(101)-oriented alpha-cristobalite SiO₂ with 4.9 Q3 Si-OH surface sites per nm², band of the bend of CH bonded to two C and Hf (the 2nd highest in wavenumber of 6 such; 2 modes per cell) at the reacting site before the step O-Hf(C5H5)2Cl* + H2O → O-Hf(C5H5)2(OH)* + HCl (earlier: HfCp2Cl2 binds at O-H and loses Cl as HCl), 1.6 nm² cell
functional: r²SCAN+rVV10
remark: such values missed their lab check in r2SCAN+rVV10
harmonic vibrational frequency (intensity-weighted average): 1282 cm^-1
harmonic wavenumber with deuterium substituted for hydrogen: 1006 cm^-1

bare Mo(110), band of the skeletal bend at CH bonded to two C and two Mo (2 modes per cell) at the reacting site after the step RuCp2 → Ru(C5H5)* + C5H5*, 1.1 nm² cell
functional: DFT-PBEsol
remark: such values missed their lab check in r2SCAN+rVV10; the product may have lower forms
harmonic vibrational frequency (intensity-weighted average): 558 cm^-1

AlN(10-10) slab with a single H adsorbed on every top-layer N and a single OH on every top-layer Al, band of the rock of CH3 bonded to Si (mixed with the bend of OH bonded to Al; the higher in wavenumber of 2 such; 4 modes per cell) at the reacting site after the step O-H* + SiMe3(NMe2) → O-SiMe3* + HNMe2, 0.9 nm² cell
functional: rev-vdW-DF2
remark: the product may have lower forms
harmonic vibrational frequency (intensity-weighted average): 842 cm^-1

fully passivated Ge(100)-2×1 with one SH on each dimer atom along one side of the row and one H on each along the other, gain peak (mostly the antisymmetric deformation of CH3 bonded to Si) in the infrared difference spectrum (after less before, reacting groups only, field normal to the surface, 20 cm-1 line width) of the step S-H* + SiMe3(NMe2) → S-SiMe3* + HNMe2, 1.3 nm² cell
functional: r²SCAN+rVV10
remark: the product may have lower forms
vibrational frequency in the harmonic approximation: 1438 cm^-1

hydroxylated monoclinic HfO2(-111), with 2.3 terminal OH and 2.3 bridging OH per nm², band of the bend of OH bonded to Hf (one mode per cell) at the reacting site before the step O-H* + SiH3(NSi2H6) → O-SiH3* + disilazane, 1.3 nm² cell
functional: rev-vdW-DF2
remark: such values missed their lab check in r2SCAN+rVV10
vibrational frequency in the harmonic approximation: 682 cm^-1

surface-hydroxylated α-Al₂O₃(0001) with bridge-bonded OH at an areal density of 15.3 nm⁻², band of the bend of OH bonded to two Al (the higher in wavenumber of 2 such; one mode per cell) at the reacting site after the step O-H* + Ru(EtCp)2 → O-Ru(EtCp)* + EtCpH, 1.4 nm² cell
functional: DFT-PBEsol
remark: such values missed their lab check in r2SCAN+rVV10; the product may have lower forms; less sure, as it couples to atoms that were held
vibrational frequency in the harmonic approximation: 772 cm^-1

zinc-blende Si₀.₅Ge₀.₅, B_Ge-P_Si pair, an ordered alloy, charge 0, C3v symmetry, local vibrational mode: the 5th highest of 5, in a phonon gap
functional: DFT-r2SCAN
remark: its lab check passed, but had no case like this
vibrational frequency in the harmonic approximation: 272 cm^-1
ω_harm (defect B: ¹¹B → ¹⁰B): 273 cm^-1

monoclinic ZrO2 (P21/c), N on O's site next to Si on Zr's site, charge -1, at a 4-fold site of O, C1 symmetry, local vibrational mode: the 3rd highest of 3, shared by the defect's Si and N
functional: HSE06 at r²SCAN's lattice
remark: its lab check passed, but had no case like this; may lie within the host's longitudinal optical band
vibrational frequency in the harmonic approximation: 833 cm^-1

InGaZnO₄ (amorphous, surface OH: 6.9 nm⁻²), band of the bend of OH bonded to Al, Ga and In (the higher in wavenumber of 2 such; one mode per cell) at the reacting site after the step O-H* + O-AlMe2* → (O)2AlMe* + CH4 (earlier: AlMe3 monomer binds at O-H and loses Me as CH4), 1.2 nm² cell
functional: DFT-PBEsol
remark: such values missed their lab check in r2SCAN+rVV10; one small patch, and a learned potential made the glass; another conformer than in r2SCAN+rVV10; the product may have lower forms
vibrational frequency in the harmonic approximation: 1152 cm^-1

CuAu-I ordered InGaAs2 (P-4m2), Si on In's site, In and Ga in alternate (001) planes (the real alloy is mostly random), charge +1, D2d symmetry, local vibrational mode: the highest of 2
functional: HSE06 at r²SCAN's lattice
harmonic wavenumber for a supercell of 64 lattice sites with single-k-point sampling: 368 cm^-1

zinc-blende InP (F-43m), Be on In's site next to O on P's site, charge +2, Cs symmetry, local vibrational mode: the highest of 8 found about its light atoms, shared by the defect's Be and O
functional: RPBE at r²SCAN's lattice
harmonic wavenumber for a supercell of 64 lattice sites with single-k-point sampling: 1000 cm^-1

zinc-blende AlAs (F-43m), C on As's site, charge -1, Td symmetry, local vibrational mode: the 3rd highest of 4, mostly of atoms other than the defect's C, degenerate, in a phonon gap
functional: DFT-r2SCAN
remark: its lab check passed, but had no case like this
vibrational frequency in the harmonic approximation: 287 cm^-1
harmonic wavenumber for a supercell of 64 lattice sites with single-k-point sampling: 288 cm^-1

wurtzite GaN, Fᵢ-Fᵢ pair, charge -1, Cs symmetry, further mode above the host's phonon bands: the highest of 3, largest on an N with 4 Ga as neighbours
functional: DFT-r2SCAN
vibrational frequency in the harmonic approximation: 775 cm^-1

fully passivated Si(100)-2×1 with one NH₂ on each dimer atom along one side of the row and one H on each along the other, band of the wag of NH2 bonded to Si (4 modes per cell) at the reacting site before the step N-H* + HfCl4 → N-HfCl3* + HCl, 1.2 nm² cell
functional: r²SCAN+rVV10
harmonic vibrational frequency (intensity-weighted average): 532 cm^-1
harmonic wavenumber with deuterium substituted for hydrogen: 428 cm^-1

clean Ru(0001) surface, band of the symmetric Ru-N stretch of N bonded to C and three Ru (mixed with the motion of the slab's own bonds; one mode per cell) at the reacting site after the step NMe2* → NMe* + CH3* (earlier: NMe2 is adsorbed alone), 1.0 nm² cell
functional: DFT-PBEsol
remark: such values missed their lab check in r2SCAN+rVV10; the product may have lower forms
vibrational frequency in the harmonic approximation: 418 cm^-1

bare Ir(111), band of the C-H stretch of CH bonded to two C and Ir (the higher in wavenumber of 2 such; 4 modes per cell) at the reacting site after the step RuCp2 → Ru(C5H5)* + C5H5*, 1.0 nm² cell
functional: DFT-PBEsol
remark: such values missed their lab check in r2SCAN+rVV10; the product may have lower forms
harmonic vibrational frequency (intensity-weighted average): 3092 cm^-1